DFT results

Formula; Space group; System; Method; Result
rhombohedral LaAl(BO3)2; R-3, no. 148; gap: HSE06, wavelength: 589, thickness: 500; DFT (r2SCAN); calculated Kane energy parameter of the lowest vertical band-to-band transition 0.01 eV
trigonal RbLiSiF6; P312, no. 149; -; DFT (r2SCAN); net spin moment 0.00 μB/atom
triclinic (PHF2)(PF3); P1, no. 1; -; hybrid DFT (HSE06); calculated bandgap energy 5.21 eV
tetragonal beryllium arsenide Be3As2; I-42d, no. 122; -; diffusion Monte Carlo on cohesion (with LDA's fixed nodes, against r2SCAN); cohesive energy correction ΔE_coh from diffusion quantum Monte Carlo -0.28 eV per atom
orthorhombic potassium copper manganese chloride K2CuMnCl6; Pbam, no. 55; -; r2SCAN+rVV10; "volumetric mass density 2.96 g/cm3; formation energy with respect to competing phases 0 meV atom⁻¹; cohesion energy 3.42 eV per atom"
CuVBr4; Cmcm; -; r2SCAN+rVV10; atomic volume 24.3 Å3/atom
LaPdAs; I41md; -; DFT (r2SCAN); ΔE_f -1.35 eV per atom
KNiFeF6; P42/mmc; -; DFT (r2SCAN); atomic volume 13.5 Å3/atom